DFT (r2SCAN) run on MnCoF4, (100) surface slab, thickness ≈ 10 Å, indexed as {110} in the underlying tetragonal cell, Cl substituted for the outermost F finished: electron affinity χ = 5.62 eV
revPBE+D3(BJ) run on Sb2Cl3I3 (space group P31m), sheet, 1 layer (remark: doubtful) finished: electron affinity χ = 4.11 eV
DFT (r2SCAN) run on ilmenite-type magnesium metagermanate, (0001) surface plane, 4.6 Å slab finished: electron affinity χ = 1.20 eV
DFT (PBE) run on Na2CoFeF6 (space group C2/m, monoclinic), (110) surface plane, 8.9 Å slab finished: electron affinity χ = 4.21 eV
DFT (r2SCAN) run on Sc2GaAl3N6 (space group C2/m, monoclinic), (100) surface plane, 13.6 Å slab finished: electron affinity χ = 2.75 eV
HSE06@PBE run on thortveitite-type cadmium diarsenate (space group C2/m, monoclinic), (110) surface plane, 11.1 Å slab finished: electron affinity χ = 5.14 eV
WC run on Sn4Mg3CdO8, 2D form (remark: doubtful) finished: electron affinity χ = 3.00 eV
HSE06@PBE run on PbSnO2 (space group Imma), (110) surface, 5.9 Å film finished: electron affinity χ = 3.11 eV
DFT (PBEsol) run on InGaAlP3 (space group P3m1, trigonal), (11-20) surface plane, 4.0 Å slab finished: electron affinity χ = 3.77 eV
HSE06@PBE run on BiSbTe3 (space group R3m, rhombohedral), 2D form, 1 monolayer (remark: doubtful) finished: electron affinity χ = 4.05 eV
DFT (PBE) run on SnSi3 (space group Pmma, orthorhombic), (100) surface plane, 8.0 Å film with H-terminated surfaces finished: electron affinity χ = 3.86 eV
PBE+D3(BJ) run on antimony(III) bromide (space group C2/m, monoclinic), 2D form, 2L finished: electron affinity χ = 4.25 eV
DFT (LDA) run on InGaAl2N4 (space group P3m1, trigonal), (11-20) surface plane, 8.1 Å slab finished: electron affinity χ = 4.51 eV
DFT (PBEsol) run on beta-trisilicon tetranitride, (0001) surface plane, 5.8 Å slab finished: electron affinity χ = 3.93 eV; vs lab value: Si3N4 (amorphous): electron affinity 2.1 eV
DFT (PBEsol) run on SiGe (space group Imm2, orthorhombic), (100) surface plane, 5.9 Å film with H-terminated surfaces finished: electron affinity χ = 3.30 eV
DFT (PBE) run on AlB3N4 (space group P3m1), (11-20) surface, 5.4 Å film finished: electron affinity χ = 3.01 eV